DFT results

1. AlN (space group P63mc) doped with 1.3×10²¹ cm⁻³ Bi (2.78% of the N sublattice), periodic array of neutral dopants, at the undoped r2SCAN lattice, no spin-orbit coupling: TASK on r²SCAN geometries (remark: not checked against measurements) shift on doping of the lowest level into which the conduction band edge splits -0.150 eV, spectral weight of the lowest level into which the conduction band edge splits 82 %, shift on doping of the second-lowest level into which the conduction band edge splits 1.297 eV, spectral weight of the second-lowest level into which the conduction band edge splits 9 %
2. GaSb:Y (F-43m, N_Y = 5.5×10²⁰ cm⁻³, 3.12% of Ga sites), periodic array of neutral dopants, at the undoped r2SCAN+rVV10 lattice, site symmetry 3m, no spin-orbit coupling: LAK on r²SCAN geometries (remark: not checked against measurements; another form is close in energy, and other methods may prefer it) shift on doping of the lowest level into which the conduction band edge splits 0.034 eV, spectral weight of the lowest level into which the conduction band edge splits 78 %, shift on doping of the second-lowest level into which the conduction band edge splits 0.531 eV, spectral weight of the second-lowest level into which the conduction band edge splits 9 %
3. c-BN:Ge (F-43m) with Ge_N on 3.12% of N sites, 2.7×10²¹ cm⁻³, periodic array of neutral dopants, at the undoped r2SCAN lattice, site symmetry 3m, no spin-orbit coupling: HSE06 on r²SCAN geometries (remark: not checked against measurements; another form is close in energy, and other methods may prefer it) shift on doping of the lowest level into which the conduction band edge splits (minority spin) -0.063 eV, spectral weight of the lowest level into which the conduction band edge splits (minority spin) 30 %, shift on doping of the second-lowest level into which the conduction band edge splits (minority spin) 0.081 eV, spectral weight of the second-lowest level into which the conduction band edge splits (minority spin) 65 %
4. Cd-doped 4H-SiC (P6₃mc, 1.3×10²¹ cm⁻³, 2.78% of Si sites substituted), periodic array of neutral dopants, site beside 4 C (hexagonal), at the undoped r2SCAN lattice, site symmetry 3m, no spin-orbit coupling: HSE06 on r²SCAN geometries (remark: not checked against measurements; another form is close in energy, and other methods may prefer it) shift on doping of the lowest level into which the conduction band edge splits (minority spin) 0.060 eV, spectral weight of the lowest level into which the conduction band edge splits (minority spin) 66 %, shift on doping of the second-lowest level into which the conduction band edge splits (minority spin) 0.355 eV, spectral weight of the second-lowest level into which the conduction band edge splits (minority spin) 29 %
5. Tl-doped 4H-SiC (P6₃mc, 1.3×10²¹ cm⁻³, 2.78% of Si sites substituted), periodic array of neutral dopants, site beside 4 C (hexagonal), at the undoped r2SCAN lattice, site symmetry 3m, no spin-orbit coupling: HSE06 on r²SCAN geometries (remark: not checked against measurements; another form is close in energy, and other methods may prefer it) shift on doping of the lowest level into which the conduction band edge splits (minority spin) 0.054 eV, spectral weight of the lowest level into which the conduction band edge splits (minority spin) 72 %, shift on doping of the second-lowest level into which the conduction band edge splits (minority spin) 0.295 eV, spectral weight of the second-lowest level into which the conduction band edge splits (minority spin) 23 %
6. InAlP₂ in the P-4m2 structure with 12.5% C occupancy of the Al sublattice (1.4×10²¹ cm⁻³), ordered alloy, periodic array of neutral dopants, at the undoped r2SCAN lattice, site symmetry m, no spin-orbit coupling: HSE06 on r²SCAN geometries (remark: not checked against measurements; another form is close in energy, and other methods may prefer it; the conduction band edge is ill-defined) shift on doping of the lowest level into which the conduction band edge splits (minority spin) -0.632 eV, spectral weight of the lowest level into which the conduction band edge splits (minority spin) 16 %, shift on doping of the second-lowest level into which the conduction band edge splits (minority spin) -0.002 eV, spectral weight of the second-lowest level into which the conduction band edge splits (minority spin) 16 %, shift on doping of the third-lowest level into which the conduction band edge splits (minority spin) 0.195 eV, spectral weight of the third-lowest level into which the conduction band edge splits (minority spin) 33 %
7. c-BN:Si (F-43m) with Si_N on 6.25% of N sites, 5.3×10²¹ cm⁻³, periodic array of neutral dopants, at the undoped r2SCAN lattice, site symmetry -43m, no spin-orbit coupling: r2SCAN meta-GGA (remark: not checked against measurements; another form is close in energy, and other methods may prefer it; its carriers are neither clearly free nor bound) shift on doping of the lowest level into which the conduction band edge splits (minority spin) 0.049 eV, spectral weight of the lowest level into which the conduction band edge splits (minority spin) 66 %, shift on doping of the second-lowest level into which the conduction band edge splits (minority spin) 0.121 eV, spectral weight of the second-lowest level into which the conduction band edge splits (minority spin) 29 %
8. Zn-doped 3C-SiC (F-43m, 7.6×10²⁰ cm⁻³, 1.56% of C sites substituted), periodic array of neutral dopants, at the undoped r2SCAN lattice, no spin-orbit coupling: r2SCAN meta-GGA (remark: not checked against measurements) shift on doping of the lowest level into which the conduction band edge splits (minority spin) -0.015 eV, spectral weight of the lowest level into which the conduction band edge splits (minority spin) 32 %, shift on doping of the second-lowest level into which the conduction band edge splits (minority spin) 0.082 eV, spectral weight of the second-lowest level into which the conduction band edge splits (minority spin) 65 %
9. GaAlAs₂ in the P-4m2 structure with 6.25% Si occupancy of the As sublattice (1.4×10²¹ cm⁻³), ordered alloy, periodic array of neutral dopants, at the undoped r2SCAN lattice, no spin-orbit coupling: HSE06 on r²SCAN geometries (remark: not checked against measurements) shift on doping of the lowest level into which the conduction band edge splits 0.045 eV, spectral weight of the lowest level into which the conduction band edge splits 50 %, shift on doping of the second-lowest level into which the conduction band edge splits 0.156 eV, spectral weight of the second-lowest level into which the conduction band edge splits 48 %
10. heavily O-doped GaAlAs₂ (P-4m2) with 3.12% substitution on the As sublattice (6.8×10²⁰ cm⁻³), ordered alloy, periodic array of neutral dopants, at the undoped r2SCAN lattice, site symmetry m, no spin-orbit coupling: LAK on r²SCAN geometries (remark: not checked against measurements; another form is close in energy, and other methods may prefer it) shift on doping of the lowest level into which the conduction band edge splits (majority spin) -1.216 eV, spectral weight of the lowest level into which the conduction band edge splits (majority spin) 9 %, shift on doping of the second-lowest level into which the conduction band edge splits (majority spin) -0.129 eV, spectral weight of the second-lowest level into which the conduction band edge splits (majority spin) 24 %, shift on doping of the third-lowest level into which the conduction band edge splits (majority spin) 0.101 eV, spectral weight of the third-lowest level into which the conduction band edge splits (majority spin) 49 %
11. R3m InGaZnO₄ with 11.1% of the Ga atoms replaced by Sb (1.4×10²¹ cm⁻³), crystal with Ga and Zn in separate layers, periodic array of neutral dopants, at the undoped r2SCAN lattice, site symmetry m, no spin-orbit coupling: LAK on r²SCAN geometries (remark: not checked against measurements; another form is close in energy, and other methods may prefer it; the conduction band edge is ill-defined) shift on doping of the lowest level into which the conduction band edge splits -0.764 eV, spectral weight of the lowest level into which the conduction band edge splits 66 %, shift on doping of the second-lowest level into which the conduction band edge splits 0.926 eV, spectral weight of the second-lowest level into which the conduction band edge splits 33 %
12. c-BN:Se (F-43m) with Se_N on 1.56% of N sites, 1.3×10²¹ cm⁻³, periodic array of neutral dopants, at the undoped r2SCAN lattice, no spin-orbit coupling: LAK on r²SCAN geometries (remark: not checked against measurements) shift on doping of the lowest level into which the conduction band edge splits -0.305 eV, spectral weight of the lowest level into which the conduction band edge splits 32 %, shift on doping of the second-lowest level into which the conduction band edge splits -0.077 eV, spectral weight of the second-lowest level into which the conduction band edge splits 66 %
13. ZnTe:Cl (F-43m, N_Cl = 5.6×10²⁰ cm⁻³, 3.12% of Te sites), periodic array of neutral dopants, at the undoped r2SCAN+rVV10 lattice, no spin-orbit coupling: r2SCAN meta-GGA (remark: not checked against measurements; its carriers are neither clearly free nor bound; the conduction band edge is ill-defined) shift on doping of the lowest level into which the conduction band edge splits -0.305 eV, spectral weight of the lowest level into which the conduction band edge splits 65 %, shift on doping of the second-lowest level into which the conduction band edge splits 0.183 eV, spectral weight of the second-lowest level into which the conduction band edge splits 31 %
14. InP (F-43m) with C on 1.56% of the In sites (3.1×10²⁰ cm⁻³), periodic array of neutral dopants, at the undoped r2SCAN+rVV10 lattice, site symmetry 3m, no spin-orbit coupling: LAK on r²SCAN geometries (remark: not checked against measurements; another form is close in energy, and other methods may prefer it; the conduction band edge is ill-defined) shift on doping of the lowest level into which the conduction band edge splits (minority spin) -0.329 eV, spectral weight of the lowest level into which the conduction band edge splits (minority spin) 18 %, shift on doping of the second-lowest level into which the conduction band edge splits (minority spin) -0.159 eV, spectral weight of the second-lowest level into which the conduction band edge splits (minority spin) 46 %, shift on doping of the third-lowest level into which the conduction band edge splits (minority spin) 0.313 eV, spectral weight of the third-lowest level into which the conduction band edge splits (minority spin) 33 %
15. AlN (space group P63mc) doped with 1.3×10²¹ cm⁻³ Si (2.78% of the Al sublattice), periodic array of neutral dopants, at the undoped r2SCAN lattice, site symmetry m, no spin-orbit coupling: LAK on r²SCAN geometries (remark: not checked against measurements; another form is close in energy, and other methods may prefer it) shift on doping of the lowest level into which the conduction band edge splits (majority spin) -1.195 eV, spectral weight of the lowest level into which the conduction band edge splits (majority spin) 16 %, shift on doping of the second-lowest level into which the conduction band edge splits (majority spin) 0.024 eV, spectral weight of the second-lowest level into which the conduction band edge splits (majority spin) 79 %
16. c-SrTiO₃:Ge (Pm-3m) with Ge_Ti on 12.5% of Ti sites, 2.1×10²¹ cm⁻³, periodic array of neutral dopants, at the undoped r2SCAN lattice, no spin-orbit coupling: LAK on r²SCAN geometries (remark: not checked against measurements) shift on doping of the lowest level into which the conduction band edge splits -26.846 eV, spectral weight of the lowest level into which the conduction band edge splits 8 %, shift on doping of the second-lowest level into which the conduction band edge splits 0.058 eV, spectral weight of the second-lowest level into which the conduction band edge splits 68 %, shift on doping of the third-lowest level into which the conduction band edge splits 0.431 eV, spectral weight of the third-lowest level into which the conduction band edge splits 22 %
17. ZnO (space group P63mc) doped with 1.2×10²¹ cm⁻³ Pb (2.78% of the Zn sublattice), periodic array of neutral dopants, at the undoped r2SCAN lattice, no spin-orbit coupling: TASK on r²SCAN geometries (remark: not checked against measurements; the conduction band edge is ill-defined) shift on doping of the lowest level into which the conduction band edge splits -1.687 eV, spectral weight of the lowest level into which the conduction band edge splits 25 %, shift on doping of the second-lowest level into which the conduction band edge splits 0.421 eV, spectral weight of the second-lowest level into which the conduction band edge splits 72 %
18. 2H-WSe2 (P63/mmc) with Fe on 4.17% of the W sites (6.7×10²⁰ cm⁻³), bulk layered crystal, periodic array of neutral dopants, at the undoped r2SCAN+rVV10 lattice, site symmetry -6m2, no spin-orbit coupling: LAK on r²SCAN+rVV10 geometries (remark: not checked against measurements; another form is close in energy, and other methods may prefer it) shift on doping of the lowest level into which the conduction band edge splits (majority spin) -0.612 eV, spectral weight of the lowest level into which the conduction band edge splits (majority spin) 8 %, shift on doping of the second-lowest level into which the conduction band edge splits (majority spin) 0.065 eV, spectral weight of the second-lowest level into which the conduction band edge splits (majority spin) 67 %, shift on doping of the third-lowest level into which the conduction band edge splits (majority spin) 0.302 eV, spectral weight of the third-lowest level into which the conduction band edge splits (majority spin) 17 %
19. MgZnO₂(Pmc21):Mo_Mg 6.25%, 1.3×10²¹ cm⁻³, ordered alloy, periodic array of neutral dopants, at the undoped r2SCAN lattice, site symmetry 1, no spin-orbit coupling: TASK on r²SCAN geometries (remark: not checked against measurements; another form is close in energy, and other methods may prefer it; its carriers are neither clearly free nor bound; the conduction band edge is ill-defined) shift on doping of the lowest level into which the conduction band edge splits (majority spin) -0.405 eV, spectral weight of the lowest level into which the conduction band edge splits (majority spin) 55 %, shift on doping of the second-lowest level into which the conduction band edge splits (majority spin) 0.076 eV, spectral weight of the second-lowest level into which the conduction band edge splits (majority spin) 41 %
20. heavily tellurium-doped GaP (F-43m, 1.5×10²¹ dopant atoms/cm³ on 6.25% of the phosphorus sites), periodic array of neutral dopants, at the undoped r2SCAN lattice, no spin-orbit coupling: r2SCAN meta-GGA (remark: not checked against measurements) shift on doping of the lowest level into which the conduction band edge splits -0.155 eV, spectral weight of the lowest level into which the conduction band edge splits 82 %, shift on doping of the second-lowest level into which the conduction band edge splits 0.211 eV, spectral weight of the second-lowest level into which the conduction band edge splits 15 %
21. MgZnO₂(Pmc21):Hf_Mg 12.5%, 2.6×10²¹ cm⁻³, ordered alloy, periodic array of neutral dopants, at the undoped r2SCAN lattice, site symmetry m, no spin-orbit coupling: r2SCAN meta-GGA (remark: not checked against measurements; the host is distorted throughout the cell; the conduction band edge is ill-defined) shift on doping of the lowest level into which the conduction band edge splits -0.654 eV, spectral weight of the lowest level into which the conduction band edge splits 77 %, shift on doping of the second-lowest level into which the conduction band edge splits 1.480 eV, spectral weight of the second-lowest level into which the conduction band edge splits 18 %
22. 2H-MoSe₂ (P63/mmc) doped on the Se site to I/(I + Se) = 6.25% (2.0×10²¹ cm⁻³), bulk layered crystal, periodic array of neutral dopants, at the undoped r2SCAN+rVV10 lattice, no spin-orbit coupling: TASK on r²SCAN+rVV10 geometries (remark: not checked against measurements) shift on doping of the lowest level into which the conduction band edge splits (majority spin) -0.544 eV, spectral weight of the lowest level into which the conduction band edge splits (majority spin) 23 %, shift on doping of the second-lowest level into which the conduction band edge splits (majority spin) -0.165 eV, spectral weight of the second-lowest level into which the conduction band edge splits (majority spin) 49 %, shift on doping of the third-lowest level into which the conduction band edge splits (majority spin) 0.094 eV, spectral weight of the third-lowest level into which the conduction band edge splits (majority spin) 8 %
23. c-BN:C (F-43m) with C_B on 6.25% of B sites, 5.3×10²¹ cm⁻³, periodic array of neutral dopants, at the undoped r2SCAN lattice, site symmetry 3m, no spin-orbit coupling: TASK on r²SCAN geometries (remark: not checked against measurements; the conduction band edge is ill-defined) shift on doping of the lowest level into which the conduction band edge splits (majority spin) -2.420 eV, spectral weight of the lowest level into which the conduction band edge splits (majority spin) 14 %, shift on doping of the second-lowest level into which the conduction band edge splits (majority spin) 0.063 eV, spectral weight of the second-lowest level into which the conduction band edge splits (majority spin) 66 %, shift on doping of the third-lowest level into which the conduction band edge splits (majority spin) 0.818 eV, spectral weight of the third-lowest level into which the conduction band edge splits (majority spin) 16 %
24. crystalline germanium (Fd-3m) with 6.8×10²⁰ cm⁻³ of sulfur impurities occupying 1.56% of the lattice sites, periodic array of neutral dopants, at the undoped r2SCAN lattice, no spin-orbit coupling, conduction band edge taken at L: r2SCAN meta-GGA (remark: not checked against measurements; its carriers are neither clearly free nor bound) shift on doping of the lowest level into which the conduction band edge splits -0.717 eV, spectral weight of the lowest level into which the conduction band edge splits 12 %, shift on doping of the second-lowest level into which the conduction band edge splits -0.074 eV, spectral weight of the second-lowest level into which the conduction band edge splits 7 %, shift on doping of the third-lowest level into which the conduction band edge splits -0.032 eV, spectral weight of the third-lowest level into which the conduction band edge splits 73 %
25. ZnO (space group P63mc) doped with 1.2×10²¹ cm⁻³ Bi (2.78% of the Zn sublattice), periodic array of neutral dopants, at the undoped r2SCAN lattice, no spin-orbit coupling: HSE06 on r²SCAN geometries (remark: not checked against measurements) shift on doping of the lowest level into which the conduction band edge splits -2.385 eV, spectral weight of the lowest level into which the conduction band edge splits 19 %, shift on doping of the second-lowest level into which the conduction band edge splits 0.222 eV, spectral weight of the second-lowest level into which the conduction band edge splits 78 %
26. AlAs (F-43m) with C on 3.12% of the Al sites (6.8×10²⁰ cm⁻³), periodic array of neutral dopants, at the undoped r2SCAN lattice, no spin-orbit coupling: TASK on r²SCAN geometries (remark: not checked against measurements) shift on doping of the lowest level into which the conduction band edge splits (majority spin) -0.059 eV, spectral weight of the lowest level into which the conduction band edge splits (majority spin) 91 %, shift on doping of the second-lowest level into which the conduction band edge splits (majority spin) 0.750 eV, spectral weight of the second-lowest level into which the conduction band edge splits (majority spin) 7 %
27. heavily carbon-doped BAs (F-43m, 1.1×10²¹ dopant atoms/cm³ on 3.12% of the boron sites), periodic array of neutral dopants, at the undoped r2SCAN lattice, no spin-orbit coupling: LAK on r²SCAN geometries (remark: not checked against measurements) shift on doping of the lowest level into which the conduction band edge splits -0.185 eV, spectral weight of the lowest level into which the conduction band edge splits 58 %, shift on doping of the second-lowest level into which the conduction band edge splits -0.024 eV, spectral weight of the second-lowest level into which the conduction band edge splits 32 %, shift on doping of the third-lowest level into which the conduction band edge splits 0.646 eV, spectral weight of the third-lowest level into which the conduction band edge splits 10 %
28. HfS₂, P-3m1 phase, with 1.04% of S replaced by Br (3.1 × 10^20 cm^-3), bulk layered crystal, periodic array of neutral dopants, at the undoped r2SCAN+rVV10 lattice, no spin-orbit coupling: LAK on r²SCAN+rVV10 geometries (remark: not checked against measurements) shift on doping of the lowest level into which the conduction band edge splits -0.060 eV, spectral weight of the lowest level into which the conduction band edge splits 23 %, shift on doping of the second-lowest level into which the conduction band edge splits -0.015 eV, spectral weight of the second-lowest level into which the conduction band edge splits 58 %, shift on doping of the third-lowest level into which the conduction band edge splits 0.090 eV, spectral weight of the third-lowest level into which the conduction band edge splits 17 %